Task: estimate the DFT (r2SCAN) result for S substituting for Ru at the I2 intrinsic stacking fault on (0001) in Ru (space group P63/mmc) (remark: this method missed its lab check; a lower structure may be missing).
Answer: Δγ per 1% of sites (dilute random solution estimate) -43.6 mJ/m²

Task: estimate the DFT (r2SCAN) result for substitutional Ag on the Pt site at the (111) intrinsic stacking fault in Pt (space group Fm-3m) (remark: this method missed its lab check).
Answer: Δγ per 1% of sites (dilute random solution estimate) -5.0 mJ/m²

Task: estimate the DFT (r2SCAN) result for Mg_Cu at the ESF on the (111) plane in Cu (space group Fm-3m) (remark: this method missed its lab check).
Answer: Δγ per 1% of sites (dilute random solution estimate) -3.0 mJ/m²

Q: What does DFT (r2SCAN) give for substitutional Mo solute on the Ir site at a coherent (111) twin boundary in Ir (space group Fm-3m) (remark: this method missed its lab check; the reference site may not be converged)?
A: The Δγ per 1% of sites (dilute random solution estimate) is -9.6 mJ/m².